- Ga dangling bond back-bonded to three N atoms near the Al2SiO5/GaN(0001) interface, 0.9 Å into the GaN from interface 1, the Ga face, (0001), of GaN against Al2SiO5, total charge 0, reaction: among the atoms of Ga• + H2, a step that breaks H-H and forms Ga-H: r²SCAN + harmonic transition-state theory (remark: one path at one site in one model; a more direct path may be much lower; only H's modes are counted; no tunnelling; not checked against measurements) forward H/D kinetic isotope effect at 125 °C 4.4, forward H/D kinetic isotope effect at 400 °C 2.6